DFT results

Calculations on Zn<sub>4</sub>MnO<sub>5</sub> [Cm] with r2SCAN+U yield an energy offset ΔE to the next same-spin valence band of 0.02 eV.
With r2SCAN, we obtain for Mg2AgGa2 [C2/m] an optical absorption per unit volume of a small spherical particle in water between 400 and 700 nm of 9.0 μm²/μm³ and an optical absorption per unit volume of a small spherical particle in water between 700 and 1350 nm of 4.5 μm²/μm³.